DFT results

formula & case & theory & solution energy of Al on the Si site [eV] & enthalpy of solution of Al substituting for Si at the solubility limit [eV] & Al_Si defect relaxation volume ΔV$_{rel}$ [Å³] \\
\hline
Ti3P-type Ta$_{3}$Si & Al at infinite dilution & r2SCAN meta-GGA & -0.39 & 0.53 & 3.1 \\